Calculated properties

At the r2SCAN+rVV10 level, the etch step (*O)2SiF2 + HF(g) + H2O(g) → (*O)SiF3 + *OH + H2O(g) (HF breaking the Si-O back bond, with H2O as the proton's relay; once the site has reacted with 1 HF) on α-cristobalite SiO₂(101) surface with 4.9 NH₂ groups per nm² (lateral cell size: 1.63 nm²) (remark: the surface is metastable, as it has a lower form) shows a change in the cell's outward dipole (after the step, with any gaseous product gone, from the surface before the step) of -0.01 e Å.

At the r2SCAN+rVV10 level, the etch step (*Si)Si(OH)3 + H(g) → *Si• + SiH(OH)3(g) (H• breaking the last Si-Si back bond) on Si(111), with one H on each top Si atom (1.15 nm² cell) shows a change in the cell's outward dipole (after the step, with any gaseous product gone, from the surface before the step) of -0.03 e Å.

According to r2SCAN+rVV10, the etch step (*Ge)GeH(OH)2 → *GeH + Ge(OH)2(g) (Ge(OH)2 leaving) on Ge(111), with one H on each top Ge atom (1.25 nm² cell) has a change in the cell's outward dipole (at the transition state, from the surface before the step) of -0.14 e Å, a Hirshfeld charge of the reacting H atom (at the transition state) of -0.09 e and a change in the cell's outward dipole (after the step, with any gaseous product gone, from the surface before the step) of 0.03 e Å.

At the r2SCAN+rVV10 level, the reaction O-AlMe(OiPr)* + O → O-Al(OiPr)(CH2)* + OH (hydrogen abstraction by a radical; following O-H* + AlMe2(OiPr) → O-AlMe(OiPr)* + CH4; the grafted Al is bonded to one O and one OH of the surface) on hydroxylated α-Al₂O₃(0001) surface bearing 15.3 bridging OH per nm² (computational cell spanning 1.37 nm^2) shows a change in the cell's outward dipole (after the step, with any gaseous product gone, from the surface before the step) of -0.01 e Å.

According to r2SCAN+rVV10, the reaction CH2CH(CH3)2* → H* + CH2C(CH3)2(g) (β-hydride elimination; the group's β H atom goes to a surface Ge atom that is two bonds from its site) at the two atoms of one dimer (Ge-CH2CH(CH3)2 and Ge-H) on otherwise clean Si(001)-2×1 with a top layer of Ge (computational cell spanning 2.36 nm^2) has a change in the cell's outward dipole (at the transition state, from the surface before the step) of 0.51 e Å and a Hirshfeld charge of the reacting H atom (at the transition state) of -0.06 e.